Computed values

initially bare a-Al<sub>2</sub>O<sub>3</sub> with 9.9 HCl adsorbed per nm², in-plane supercell area: 1.11 nm2 by r2SCAN+rVV10 (remark: a rebuilt layer, which a real surface needn't reach; one patch of a glass that a learned potential made) → vacuum level shift relative to the unmodified surface, referenced to the electrostatic potential deep in the slab 1.50 eV
strained Si(001)-2x1:H (+3.0% in-plane, negative for compression), reaction C (second layer) + Si (top layer) → C (top layer) + Si (second layer) (direct exchange between the top two layers; the two bonded atoms swap places directly, with no adatom or vacancy to help), 2.51 nm² simulation cell by r2SCAN+rVV10 (remark: a structure isn't fully relaxed; its electronic state is in doubt) → ZPE correction to E<sub>a</sub> -0.04 eV
ZnO (zinc oxide), nitrogen interstitial defect, net magnetization 1 μB (q = +2), 2 μB (q = +1), metastable geometry for q = +2 by DD-r2SCAN (remark: one charge is never the lowest (negative U)) → (+1/+2) level relative to the valence band maximum 0.29 eV, (+1/+2) level's depth below the conduction band minimum 3.06 eV
zinc-blende GeSi, iridium substituting for silicon, at the chemical-potential limit giving the lowest formation energy, Δμ(Ir) = -1.78 eV, Δμ(Si) = 0 eV (elemental references) by r2SCAN with HSE06 band edges (remark: not checked against measurements) → energy of formation for net charge +1 with the electron chemical potential at the VBM 2.45 eV, energy of formation for net charge 0 with the electron chemical potential at the VBM 2.91 eV, energy of formation for net charge -1 with the electron chemical potential at the VBM 3.82 eV, energy of formation for net charge -2 with the electron chemical potential at the VBM 5.30 eV, midgap formation energy 2.91 eV
O-doped (10-12)[1-210] symmetric tilt grain boundary in hcp Ru, interstitial segregant, 2.92 atoms/nm² of boundary by r2SCAN + Landauer transport (remark: this method missed its lab check on pure metals' clean boundaries; may not be converged) → additional specific resistance due to the solute 0.034 fΩ m², resistance-area product 0.578 fΩ m², electron reflection coefficient R (mean) 50.1 %, conductance per area from the Landauer formula 0.8677 ×10¹⁵ S/m²
3C-SiC (F-43m) with Te on 1.56% of the C sites (7.6×10²⁰ cm⁻³), periodic array of neutral dopants, at the undoped r2SCAN lattice, no spin-orbit coupling by r2SCAN (remark: not checked against measurements) → dopant-induced VB edge shift (host-core reference) 0.017 eV, retained spectral weight at the valence band maximum (VBM) 93 %, Te share of the VB edge 6.4 %, ΔE<sub>C</sub> on doping (host-core aligned) -0.134 eV, CBM spectral weight 97 %, Te character at the bottom of the conduction band 2.5 %
filled skutterudite SrRu<sub>4</sub>Sb<sub>12</sub>, cell and coordinates from the r²SCAN meta-GGA by PBEsol → average carrier speed at the Fermi level 2.83 ×10⁵ m/s
bulk solid BCl<sub>3</sub>, crystalline molecular solid, P63/m symmetry, primitive-cell Z = 2 by rev-vdW-DF2 (remark: this method missed its lab check on differences between like compounds) → zero-point energy contribution to the sublimation enthalpy -1.8 kJ/mol
polar orthorhombic (Pca21) HfO<sub>2</sub> with Te on 3.12% of the cation sites, zero pressure, one Hf<sub>31</sub>TeO<sub>64</sub> SQS by LDA → ⟨ε^S⟩, static relative permittivity 22.0, static k value along the long a-axis at fixed strain 20.2, static relative permittivity ε<sub>r</sub> along the b axis at constant strain 24.3, static relative permittivity ε<sub>r</sub> along the polar c-axis at constant strain 21.4
strontium-doped tetragonal HfO<sub>2</sub> (space group P42/nmc) with Sr on 3.12% of its cation sites and compensating vacancies on 1.56% of its O sites, Hf<sub>31</sub>SrO<sub>63</sub> SQS supercell, one configuration, matched to the polar phase's (111) plane at +3% biaxial strain, own lowest-energy orientation by r2SCAN (remark: not checked against measurements; the tetragonal cell is distorted, and is tetragonal only on average) → minimum pseudocubic lattice parameter 5.144 Å, intermediate pseudocubic lattice constant 5.153 Å, largest of the three pseudocubic cell lengths 5.225 Å
surface reaction CH<sub>3</sub>C* → CH<sub>2</sub>C* + H* on the Si-terminated MnP-type RhSi(011) surface (axes b < a < c) by rev-vdW-DF2 (remark: this method missed its lab check) → activation energy (E<sub>a</sub>) relative to the adsorbed reactant state 0.58 eV
AlMe3 adsorbed on bare amorphous InGaZnO4, coverage 0.86 per nm², reacted: split into AlC2H6 (on O and Zn) and CH3 (on In), 1 Al-C bond opened by HSE06-D3//r2SCAN+rVV10 (remark: not checked against measurements; one small patch, and a learned potential made the glass; counts from the monomer, though the vapour can be largely dimers; other products may be lower) → energy of reactive adsorption from the gas phase, negative for exothermic adsorption -3.71 eV
rutile-type TiO<sub>2</sub> with 1 substitutional Zn on the Ti sublattice and 1 vacancy on the O sublattice per 8-formula-unit cell, most stable configuration found, cell and ions fully relaxed, Cm symmetry, ideal rutile axes (a ≤ b) by r2SCAN+rVV10 (remark: not checked against measurements; undoped rutile TiO2 comes out much too soft; includes local shifts around the defects) → average polar displacement of Ti along a 0.001 Å, site-averaged Ti polar displacement δ<sub>b</sub> 0.001 Å, average c-axis polar displacement of titanium atoms 0.100 Å
orthorhombic MgPd<sub>2</sub> in #62, DFT-r2SCAN optimised structure, b<sub>0</sub> < a<sub>0</sub> < c<sub>0</sub> by r2SCAN → Sharvin conductance per unit area through the (111) plane 0.399 ×10¹⁵ S/m²
Rh(211) with adsorbed BHF by rev-vdW-DF2 (remark: some starts fell apart, so it may be short-lived) → shortest B-Rh distance (adsorbate B, surface Rh) 2.17 Å, boron–hydrogen bond length in the adsorbate 1.22 Å, boron–fluorine bond length in the adsorbate 1.35 Å
Sb adatom on a free-standing 1H-NbS<sub>2</sub> monolayer containing a single top-layer S vacancy by RPBE on rev-vdW-DF2 geometries (remark: not checked against measurements) → E<sub>a</sub> for penetration of the sheet from above, from the landing site 4.10 eV, energy barrier for penetration through the sheet from below, measured from the landing site 3.93 eV